First-principles data

We ran r²SCAN shifted to the HSE06 gap on ponomarevite (K$_{4}$Cu$_{4}$OCl$_{10}$) and found that its direct absorption edge (α = 1 μm⁻¹) is 3.06 eV, its theoretical onset–gap separation (E$_{onset}$ − E$_{gap}$) is 0.04 eV, its direct absorption edge (α = 10 μm⁻¹) is 3.35 eV, its absorption coefficient at 589 nm from direct transitions is 0.00 per μm and its η$_{max}$ of an ideal 0.5 μm thick solar cell (direct transitions only) is 3.2 %.

We ran r²SCAN+rVV10 shifted to the HSE06 gap on C$_{3}$H$_{5}$N$_{7}$O$_{5}$ (space group P2$_{1}$, no. 4) and found that its direct absorption edge (α = 1 μm⁻¹) is 4.67 eV, its theoretical onset–gap separation (E$_{onset}$ − E$_{gap}$) is 0.03 eV, its direct absorption edge (α = 10 μm⁻¹) is 4.69 eV, its absorption coefficient at 589 nm from direct transitions is 0.00 per μm and its η$_{max}$ of an ideal 0.5 μm thick solar cell (direct transitions only) is 0.0 %.

We ran r²SCAN shifted to the HSE06 gap on Rb2Ga2O(OH)6 (space group Aea2) and found that its direct absorption edge (α = 1 μm⁻¹) is 5.79 eV, its theoretical onset–gap separation (E$_{onset}$ − E$_{gap}$) is 0.11 eV, its direct absorption edge (α = 10 μm⁻¹) is 6.59 eV, its absorption coefficient at 589 nm from direct transitions is 0.00 per μm and its η$_{max}$ of an ideal 0.5 μm thick solar cell (direct transitions only) is 0.0 %.

When C$_{7}$H$_{7}$Cl$_{5}$Ru (space group P-1, no. 2) is calculated with r²SCAN+rVV10 shifted to the HSE06 gap, the direct absorption edge (α = 1 μm⁻¹) is 3.74 eV, the theoretical onset–gap separation (E$_{onset}$ − E$_{gap}$) is 0.17 eV, the direct absorption edge (α = 10 μm⁻¹) is 3.80 eV, the absorption coefficient at 589 nm from direct transitions is 0.00 per μm and the η$_{max}$ of an ideal 0.5 μm thick solar cell (direct transitions only) is 0.6 %.

We ran r²SCAN+rVV10 shifted to the HSE06 gap on C$_{8}$H$_{16}$CuIN$_{4}$S$_{2}$ (space group C2/c, no. 15) and found that its direct absorption edge (α = 1 μm⁻¹) is 4.60 eV, its theoretical onset–gap separation (E$_{onset}$ − E$_{gap}$) is 0.23 eV, its direct absorption edge (α = 10 μm⁻¹) is 4.73 eV, its absorption coefficient at 589 nm from direct transitions is 0.00 per μm and its η$_{max}$ of an ideal 0.5 μm thick solar cell (direct transitions only) is 0.0 %.

We ran r²SCAN+U shifted to the HSE06 gap on Mg2Mn3O8 (space group P63mc) and found that its direct absorption edge (α = 1 μm⁻¹) is 3.37 eV, its theoretical onset–gap separation (E$_{onset}$ − E$_{gap}$) is 0.25 eV, its direct absorption edge (α = 10 μm⁻¹) is 3.66 eV, its absorption coefficient at 589 nm from direct transitions is 0.00 per μm and its η$_{max}$ of an ideal 0.5 μm thick solar cell (direct transitions only) is 1.8 %.

When C$_{18}$H$_{12}$O$_{14}$Y$_{2}$ (space group P-1, no. 2) is calculated with r²SCAN+rVV10 shifted to the HSE06 gap, the direct absorption edge (α = 1 μm⁻¹) is 4.37 eV, the theoretical onset–gap separation (E$_{onset}$ − E$_{gap}$) is 0.03 eV, the direct absorption edge (α = 10 μm⁻¹) is 4.79 eV, the absorption coefficient at 589 nm from direct transitions is 0.00 per μm and the η$_{max}$ of an ideal 0.5 μm thick solar cell (direct transitions only) is 0.0 %.

When NaSrNb$_{2}$O$_{6}$F (space group I-4m2, no. 119) is calculated with r²SCAN shifted to the HSE06 gap, the direct absorption edge (α = 1 μm⁻¹) is 4.19 eV, the theoretical onset–gap separation (E$_{onset}$ − E$_{gap}$) is 0.82 eV, the direct absorption edge (α = 10 μm⁻¹) is 4.38 eV, the absorption coefficient at 589 nm from direct transitions is 0.00 per μm and the η$_{max}$ of an ideal 0.5 μm thick solar cell (direct transitions only) is 0.0 %.

We ran r²SCAN shifted to the HSE06 gap on Ga$_{5}$O$_{7}$(OH) (space group P6$_{3}$mc, no. 186) and found that its direct absorption edge (α = 1 μm⁻¹) is 4.68 eV, its theoretical onset–gap separation (E$_{onset}$ − E$_{gap}$) is 0.32 eV, its direct absorption edge (α = 10 μm⁻¹) is 5.74 eV, its absorption coefficient at 589 nm from direct transitions is 0.00 per μm and its η$_{max}$ of an ideal 0.5 μm thick solar cell (direct transitions only) is 0.0 %.

We ran r²SCAN+rVV10 shifted to the HSE06 gap on KCeZnSe$_{3}$ (space group Cmcm, no. 63) and found that its direct absorption edge (α = 1 μm⁻¹) is 3.11 eV, its theoretical onset–gap separation (E$_{onset}$ − E$_{gap}$) is 0.05 eV, its direct absorption edge (α = 10 μm⁻¹) is 4.80 eV, its absorption coefficient at 589 nm from direct transitions is 0.00 per μm and its η$_{max}$ of an ideal 0.5 μm thick solar cell (direct transitions only) is 1.7 %.

When BaCo$_{2}$Si$_{2}$O$_{7}$ (space group C2/c, no. 15) is calculated with r²SCAN+U shifted to the HSE06 gap, the direct absorption edge (α = 1 μm⁻¹) is 4.90 eV, the theoretical onset–gap separation (E$_{onset}$ − E$_{gap}$) is 0.29 eV, the direct absorption edge (α = 10 μm⁻¹) is 5.95 eV, the absorption coefficient at 589 nm from direct transitions is 0.00 per μm and the η$_{max}$ of an ideal 0.5 μm thick solar cell (direct transitions only) is 0.0 %.

When RbLiThO$_{3}$ (space group Cmcm, no. 63) is calculated with r²SCAN shifted to the HSE06 gap, the direct absorption edge (α = 1 μm⁻¹) is 5.72 eV, the theoretical onset–gap separation (E$_{onset}$ − E$_{gap}$) is 0.45 eV, the direct absorption edge (α = 10 μm⁻¹) is 6.39 eV, the absorption coefficient at 589 nm from direct transitions is 0.00 per μm and the η$_{max}$ of an ideal 0.5 μm thick solar cell (direct transitions only) is 0.0 %.